Calculated properties

CdNiC6N6 [No. 225]
functional: SG4
calculated VBM–CBM gap: 3.48 eV

Pd4TiHf2P4 [No. 6]
functional: HSE06 hybrid DFT
calculated VBM–CBM gap: 0.00 eV

orthorhombic CsPbBr3 [Pnma], +1% uniaxial strain along [001]
functional: HSE06 hybrid DFT
calculated VBM–CBM gap: 3.76 eV

CoPtGeSi3 [R3m]
functional: HSE12+SOC
calculated VBM–CBM gap: 0.00 eV